According to r²SCAN, a Hg atom occupying a Na lattice site (Hg$_{Na}$) (6-fold site) in tetragonal Na$_{5}$LaW$_{4}$O$_{16}$ [I4$_{1}$/a] (1 in every 10 substituted) has a calculated largest spacing between adjacent energy levels near the Fermi level of 2.408 eV and a calculated HOMO-LUMO energy gap ΔE$_{HL}$ of 0.632 eV. According to r²SCAN, cubic TiCo$_{7}$Al$_{8}$ [Fd-3m] (far configuration) (remark: doubtful) has a density of states within about 0.4 eV of the Fermi energy of 0.449 states/eV per atom, a spin polarisation near the Fermi level of 43.88 %, a total magnetization of the cell of 6.214 μB and a largest single-site spin moment (m$_{max}$) of 0.881 μB. At the r²SCAN level, tetragonal Ta$_{4}$In (001) [I4/m] (3.5-Å-thick slab) shows a surface formation energy of 2.27 J/m². At the r2SCAN+SOC level, tetragonal WMoGe$_{4}$ (110) [P4/mmm] (9.3-Å-thick slab) shows a calculated band gap of 0.00 eV. At the r²SCAN level, monoclinic Mg$_{2}$Cu$_{4}$SiGeS$_{6}$Se$_{2}$ [Cm] shows a volume per atom of 19.7 Å³/atom. According to HSE06, a (100) thin film of Sc$_{2}$PdSi$_{2}$ (thickness: approx. 13 Å, indexing: ordered cell, substitution: Zr for outermost Sc) has a density of states within about 0.2 eV of the Fermi energy of 0.343 states/eV per atom. According to HSE06+D3, a sheet of ZrSn2S5Se [Cm] (1 layer) has a calculated band gap of 1.42 eV. At the r²SCAN level, tetragonal Ca$_{3}$Pd$_{2}$ (100) [P4/mbm] (15.4-Å-thick slab) (remark: doubtful) shows a density of states within about 0.2 eV of the Fermi energy of 0.412 states/eV per atom. According to r²SCAN, the (11-20) surface of delta-Al3Ni2 [P-3m1] (8.0 Å film) has a vacuum work function of 4.80 eV. According to HSE06, trigonal Mg$_{2}$HgZnS$_{4}$ (11-20) [P3m1] (4.0-Å-thick slab) has a CBM depth below vacuum of 3.31 eV. At the r2SCAN+rVV10 level, Pb substituting for Sb in Cs3SbTe3 [R3m] (1 in 4) shows a total magnetization of the cell of 1 μB and a largest single-site spin moment (m$_{max}$) of 0.142 μB. At the PBEsol level, a Ta atom occupying a Zr lattice site (Ta$_{Zr}$) (site 4 of 6) in monoclinic Zr$_{10}$IrSb$_{5}$ [C2] (1 in every 20 substituted) shows a density of states within about 0.4 eV of the Fermi energy of 0.773 states/eV per atom. According to PBEsol, a (100) thin film of Ag$_{5}$Al$_{3}$ (thickness ≈ 9 Å, indexed as {103} in the underlying tetragonal cell, Pd substituted for the outermost Ag) has a vacuum work function of 4.60 eV. According to HSE06, a F atom occupying a P lattice site (F$_{P}$) in hexagonal MoP (5.56% F-doped) has a density of states within about 0.4 eV of the Fermi energy of 0.327 states/eV per atom. At the r²SCAN level, a Lu atom occupying a Mo lattice site (Lu$_{Mo}$) in powellite (CaMoO$_{4}$) (25% Lu-doped) shows a total magnetization of the cell of 3 μB and a largest single-site spin moment (m$_{max}$) of 0.704 μB. According to PET-OMat-S (machine-learned potential), orthorhombic Co$_{5}$PdNi$_{6}$ [Cmmm] has a G$_{Hill}$ of 89.41 GPa, a Young's modulus (Voigt–Reuss–Hill average) of 231.5 GPa, a Poisson's ratio (Voigt–Reuss–Hill average) of 0.295, a polycrystalline longitudinal sound velocity of 5.755 km/s, a v$_{t}$ (polycrystal) of 3.105 km/s and an elastic-constant Debye temperature T$_{D}$ of 460.6 K. According to HSE06, cubic RuZn$_{6}$ [Fm-3m] has a calculated band gap of 0.00 eV. According to LDA, tetragonal RhGa$_{4}$ (101) [P-42$_{1}$c] (7.9-Å-thick slab) (remark: doubtful) has a density of states within about 0.2 eV of the Fermi energy of 0.256 states/eV per atom. At the PBEsol level, cubic CeAgCd$_{2}$ [Fm-3m] shows a lattice parameter a of 7.070 angstrom. At the HSE06 level, Sn substituting for Ge (3-fold site) in ZrGe2N4 [R3m] (1 in 8) shows a calculated largest spacing between adjacent energy levels near the Fermi level of 2.102 eV and a calculated HOMO-LUMO energy gap ΔE$_{HL}$ of 2.102 eV. According to PET-OMat-S (machine-learned potential), a P atom occupying a Te lattice site (P$_{Te}$) in tetragonal AgCd$_{2}$AlTe$_{4}$ [I-42m] (1 in every 16 substituted) has an energy of substitution of 0.84 eV. At the r²SCAN level, Pd substituting for Ge in GeSb2Te4 [R3m] (1 in 7) (remark: doubtful: the moment doesn't fit the electron count, so bands are partly filled on this k-mesh) shows a total magnetization of the cell of 1.75 μB and a largest single-site spin moment (m$_{max}$) of 0.414 μB. According to HSE06, a Se atom occupying a Br lattice site (Se$_{Br}$) (5-fold site) in tetragonal Rb$_{2}$HfClBr$_{5}$ [I4mm] (1 in every 20 substituted) has a calculated largest spacing between adjacent energy levels near the Fermi level of 1.905 eV, a calculated HOMO-LUMO energy gap ΔE$_{HL}$ of 1.905 eV, a total magnetization of the cell of 1 μB and a largest single-site spin moment (m$_{max}$) of 0.597 μB. According to r2SCAN+SOC, trigonal AuCu$_{3}$Sn$_{2}$Bi$_{2}$ [P3m1] has a density of states within about 0.4 eV of the Fermi energy of 0.403 states/eV per atom.